1. zinc blende CdO: DFT (LDA) G_VRH 14.84 GPa, modulus of elasticity (Hill average) 42.67 GPa, second-order elastic constant C11 122.0 GPa, second-order elastic constant C12 110.3 GPa, second-order elastic constant C44 27.18 GPa, ν_VRH 0.438
2. ordered ZnIn1.5Al0.5O4 (R-3m): SevenNet-0 (machine-learned potential) G_VRH 55.56 GPa, modulus of elasticity (Hill average) 147.8 GPa, second-order elastic constant C11 224.9 GPa, second-order elastic constant C12 111.2 GPa, second-order elastic constant C13 98.94 GPa, second-order elastic constant C33 239.6 GPa
3. Te-I: PBE+D3 G_VRH 20.73 GPa, modulus of elasticity (Hill average) 50.82 GPa, ΔE (vs. P3121 phase) 0.00 meV per atom, ν_VRH 0.226; vs lab value: shear modulus 16.7 GPa (A8), Young's modulus 41 GPa, Poisson's ratio 0.33 (hexagonal)
4. NiCu7 (Cmmm): MACE-MPA-0 (machine-learned potential) G_VRH 50.64 GPa, modulus of elasticity (Hill average) 135.2 GPa